Computed values

With HSE06 ΔSCF on r2SCAN geometries, we obtain for an O atom (neighbours Ga at 1.82 Å (which has 4 O), Zn at 1.89 Å (4 O), In at 2.10 Å (5 O); 2.66 Å from the defect) at interstitial H (charge -1; as H on metal; nearest metals Zn at 1.8 Å, In at 1.9 Å, Ga at 2.7 Å, In at 3.2 Å and Ga at 3.2 Å) in amorphous In-Ga-Zn-O (In:Ga:Zn = 1:3:2) (remark: not checked against measurements; a learned potential made the glass; usually not the lowest form at this charge; without the cell's charged background, about 0.2 eV higher per unit of positive charge) a core-level O 1s binding-energy shift (relative to its element's mean in the defect-free film) of -0.80 eV.

With harmonic transition-state theory on optB88-vdW//rev-vdW-DF2, we obtain for Al(CH₃)₃* dissociation to Al(CH₃)₂* and CH₃* on the Al-terminated θ-CuAl₂(001) surface at an acac precoverage of 1.6 nm⁻² (1.83 nm² cell, acac: acetylacetonate) (remark: the same calculation in rev-vdW-DF2 missed its lab check on clean surfaces' barriers; the surface itself rearranges; may be too fast, as any rise to the separated fragments isn't counted) a log10 of the forward rate constant in s⁻¹ (200 °C) of 6.3, a log10 of the forward rate constant in s⁻¹ (300 °C) of 7.3 and a log10 of the forward rate constant in s⁻¹ (400 °C) of 8.0.